Calculated properties

[HSE] zircon-type hafnium(IV) silicate, Fe incorporated on the Hf sublattice, charge -2, spin 2, about D2d symmetry, nucleus: O with 1 Si at 1.60 Å and 1 Hf at 2.03 Å, 2.39 Å from the atom with the most spin, mean of 4 alike: ¹⁷O A-tensor eigenvalue of smallest magnitude = -3.76 MHz, oxygen-17 hyperfine interaction tensor eigenvalue with the middle absolute value = -3.93 MHz, ¹⁷O A-tensor eigenvalue of largest magnitude = -8.26 MHz, core-polarization contribution to the ¹⁷O isotropic hyperfine coupling constant = 0.67 MHz
[HSE] baddeleyite (zirconium oxide), complex of Si incorporated on the Zr sublattice and Si incorporated on the Zr sublattice, charge +1, spin 1/2, about C1 symmetry, nucleus: O with 2 Si at 1.66 to 1.88 Å and 1 Zr at 2.37 Å, 4.26 Å from the atom with the most spin: ¹⁷O A-tensor eigenvalue of smallest magnitude = 1.13 MHz, oxygen-17 hyperfine interaction tensor eigenvalue with the middle absolute value = 1.22 MHz, ¹⁷O A-tensor eigenvalue of largest magnitude = -9.51 MHz, core-polarization contribution to the ¹⁷O isotropic hyperfine coupling constant = 2.86 MHz
[HSE] cubic Y2O3 (space group Ia-3), Hf on Y's site next to a vacancy of O, charge 0, spin 1/2, on the Y site with 6 O at a mean 2.28 Å, about C1 symmetry, nucleus: O with 4 Y at 2.23 to 2.31 Å, 2.31 Å from the atom with the most spin: ¹⁷O A-tensor eigenvalue of smallest magnitude = -8.61 MHz, oxygen-17 hyperfine interaction tensor eigenvalue with the middle absolute value = -9.30 MHz, ¹⁷O A-tensor eigenvalue of largest magnitude = -18.4 MHz, core-polarization contribution to the ¹⁷O isotropic hyperfine coupling constant = 1.81 MHz
[HSE] o-hafnium dioxide (space group Pca2_1), In incorporated on the Hf sublattice, charge 0, spin 1/2, about C1 symmetry, nucleus: O with 3 Hf at 2.10 to 2.22 Å and 1 O at 2.32 Å, 2.32 Å from the atom with the most spin (remark: a lower, rearranged state exists; the electron may be partly the host's own): ¹⁷O A-tensor eigenvalue of smallest magnitude = 13.5 MHz, oxygen-17 hyperfine interaction tensor eigenvalue with the middle absolute value = 14.7 MHz, ¹⁷O A-tensor eigenvalue of largest magnitude = -182 MHz, core-polarization contribution to the ¹⁷O isotropic hyperfine coupling constant = 56.1 MHz
[HSE] bixbyite In2O3 (space group Ia-3), Si on In's site next to Zn on In's site, charge +1, spin 1/2, on the In site with 6 O at a mean 2.19 Å and the In site with 6 O at a mean 2.19 Å, about C1 symmetry, nucleus: O with 1 Si at 1.65 Å and 1 In at 2.33 Å, 2.23 Å from the atom with the most spin (remark: a lower, rearranged state exists): ¹⁷O A-tensor eigenvalue of smallest magnitude = 19.9 MHz, oxygen-17 hyperfine interaction tensor eigenvalue with the middle absolute value = 20.4 MHz, ¹⁷O A-tensor eigenvalue of largest magnitude = -186 MHz, core-polarization contribution to the ¹⁷O isotropic hyperfine coupling constant = 58.7 MHz
[HSE] hexagonal lanthanum(III) oxide (space group P-3m1), complex of Al incorporated on the La sublattice and a missing O atom, charge -2, spin 1, on the O site with 4 La at a mean 2.39 Å, about C1 symmetry, nucleus: O with 4 La at 2.32 to 2.43 Å, 4.65 Å from the atom with the most spin, mean of 2 alike (remark: the ground state is unsure; probably depends on the cell's size): ¹⁷O A-tensor eigenvalue of smallest magnitude = 0.58 MHz, oxygen-17 hyperfine interaction tensor eigenvalue with the middle absolute value = 0.85 MHz, ¹⁷O A-tensor eigenvalue of largest magnitude = -5.25 MHz, core-polarization contribution to the ¹⁷O isotropic hyperfine coupling constant = 1.42 MHz
[HSE] quartz-type germanium oxide, complex of Al incorporated on the Ge sublattice and Si incorporated on the Ge sublattice, charge +1, spin 1, about C1 symmetry, nucleus: O with 1 Al at 1.68 Å and 1 Ge at 1.73 Å, 2.95 Å from the atom with the most spin: ¹⁷O A-tensor eigenvalue of smallest magnitude = 1.89 MHz, oxygen-17 hyperfine interaction tensor eigenvalue with the middle absolute value = -3.49 MHz, ¹⁷O A-tensor eigenvalue of largest magnitude = -18.9 MHz, core-polarization contribution to the ¹⁷O isotropic hyperfine coupling constant = 7.31 MHz
[HSE] α-quartz SiO2 (space group P3221), Al on Si's site next to Sn on Si's site, charge 0, spin 1/2, about C1 symmetry, nucleus: O with 1 Si at 1.61 Å and 1 Al at 1.71 Å, 2.52 Å from the atom with the most spin (remark: HSE06, which gave the structure, may spread the hole too far): ¹⁷O A-tensor eigenvalue of smallest magnitude = 5.52 MHz, oxygen-17 hyperfine interaction tensor eigenvalue with the middle absolute value = 6.04 MHz, ¹⁷O A-tensor eigenvalue of largest magnitude = -84.6 MHz, core-polarization contribution to the ¹⁷O isotropic hyperfine coupling constant = 25.0 MHz